Calculated properties

optB88-vdW run on MgSc2Au4In, (11-20) film, about 12 Å thick ({110} on the underlying cubic axes) finished: density of states within about 0.2 eV of the Fermi level = 0.550 states/eV per atom
r2SCAN+rVV10 run on CuFeSb (copper iron antimonide) [#129], (100) face, 9.6 Å thick finished: density of states within about 0.2 eV of the Fermi level = 0.365 states/eV per atom, spin polarisation near the Fermi level = -21.88 %, largest spin moment on one atom = 3.030 μB
r²SCAN run on intermetallic HfNb6Mo2 [#12] finished: density of states within about 0.2 eV of the Fermi level = 1.068 states/eV per atom
OFR2 run on PdCuSn [I4/mmm], (001) surface, 20.3 Å film (remark: doubtful) finished: density of states within about 0.2 eV of the Fermi level = 0.448 states/eV per atom
GGA-PBEsol run on Hf2VCN2 [#156], (11-20) face, 4.7 Å thick finished: density of states within about 0.2 eV of the Fermi level = 0.618 states/eV per atom
HSE03 run on ScAgZn2 [F-43m], (110) surface, 4.5 Å film (remark: doubtful) finished: density of states within about 0.2 eV of the Fermi level = 0.415 states/eV per atom
WC run on intermetallic Au3AgZn4 [#166] finished: density of states within about 0.2 eV of the Fermi level = 0.237 states/eV per atom
GGA-PBEsol run on Rh3Sn [I4/mmm], (100) surface, 5.9 Å film finished: density of states within about 0.2 eV of the Fermi level = 1.071 states/eV per atom